DFT results

With DFT (PBEsol), we obtain for neutral Si on the Ge site (SiGe) (site 3 of 3) in Ge3Si [Pmc2_1] (32-atom supercell, Ge-rich conditions) a formation energy of -0.11 eV.